Task: estimate the r²SCAN result for the tin germanide Sn2Ge3 (space group I4_1, tetragonal).
Answer: N(E) within ~0.4 eV of EF 0.037 states/eV per atom

Task: estimate the GGA-PBEsol result for intermetallic Co3CuAl3 (space group R3m, rhombohedral) (remark: doubtful).
Answer: N(E) within ~0.4 eV of EF 0.734 states/eV per atom, electron spin polarization in an energy window around EF -28.38 % and largest local magnetic moment (spin contribution) 1.701 μ_B

Q: What does r²SCAN give for As substituting for C (site 1 of 3) in Si4C3Ge (space group Pmn21) (1 in 12)?
A: The N(E) within ~0.4 eV of EF is 0.127 states/eV per atom.

Task: estimate the GGA-PBEsol result for Ni substituting for Pt (site 4 of 7) in Pt7Cu5 (space group P4mm) (14.3% Ni).
Answer: N(E) within ~0.4 eV of EF 1.003 states/eV per atom, electron spin polarization in an energy window around EF -10.44 %, total spin magnetic moment of the cell 1.155 μ_B and largest local magnetic moment (spin contribution) 0.607 μ_B

Task: estimate the r²SCAN+rVV10 result for a neutral silicon-site vacancy in manganese cobalt silicide MnCo2Si (space group P4/mmm, tetragonal) (32-atom cell).
Answer: N(E) within ~0.4 eV of EF 0.477 states/eV per atom, total spin magnetic moment of the cell 36.05 μ_B and largest local magnetic moment (spin contribution) 3.075 μ_B

Task: estimate the BEEF-vdW result for arsenic at the iron position in cobalt iron silicide Co2FeSi (space group Fm-3m, cubic) (1 in 8).
Answer: N(E) within ~0.4 eV of EF 1.099 states/eV per atom, electron spin polarization in an energy window around EF -68.27 %, total spin magnetic moment of the cell 40.49 μ_B and largest local magnetic moment (spin contribution) 2.816 μ_B

Q: What does GGA-PBEsol give for a neutral iridium-site vacancy (site 1 of 3) in strontium iridium aluminum germanide Sr2Ir4AlGe3 (space group P-4m2, tetragonal) (30-atom cell)?
A: The N(E) within ~0.4 eV of EF is 0.488 states/eV per atom.

Task: estimate the r²SCAN result for Pt2S3Te (space group P1, triclinic).
Answer: N(E) within ~0.4 eV of EF 0.177 states/eV per atom

Task: estimate the HSE result for a neutral aluminum-site vacancy (8-fold site) in intermetallic Ni3Cu3Al2 (space group R3m, rhombohedral) (32-atom cell).
Answer: N(E) within ~0.4 eV of EF 0.367 states/eV per atom

Q: What does r²SCAN give for neutral antisite carbon on the silicon sublattice (site 5 of 12) in Si6C (space group R3m, rhombohedral) (42-atom cell)?
A: The N(E) within ~0.4 eV of EF is 0.068 states/eV per atom.

Q: What does DFT-LDA give for aluminum at the cobalt position in cobalt palladium selenide Co4PdSe8 (space group I-4m2, tetragonal) (1 in 8)?
A: The N(E) within ~0.4 eV of EF is 0.709 states/eV per atom.

Task: estimate the r²SCAN result for a neutral hafnium-site vacancy in hafnium nickel silicide Hf4NiSi (space group I422, tetragonal) (24-atom cell).
Answer: N(E) within ~0.4 eV of EF 0.971 states/eV per atom

Task: estimate the HSE result for neutral antisite magnesium on the iridium sublattice (site 2 of 2) in magnesium iridium zinc silicide Mg3Ir2ZnSi2 (space group P3m1, trigonal) (32-atom cell).
Answer: N(E) within ~0.4 eV of EF 0.158 states/eV per atom

Task: estimate the r²SCAN result for a neutral Te vacancy (8-fold site) in Sc7As2Te2 (space group Imm2) (33-atom cell) (remark: doubtful: the average over energy may be far from the value at the Fermi level itself, and can even change the other way).
Answer: N(E) within ~0.4 eV of EF 0.901 states/eV per atom

Q: What does r²SCAN give for a neutral Ag vacancy (site 3 of 3) in La4PdAg3 (space group Pmm2) (32-atom cell)?
A: The N(E) within ~0.4 eV of EF is 0.986 states/eV per atom.

Q: What does MS-B86bl give for neutral antisite scandium on the zirconium sublattice in intermetallic Sc4ZrCu5 (space group P4/mmm, tetragonal) (40-atom cell)?
A: The N(E) within ~0.4 eV of EF is 0.802 states/eV per atom.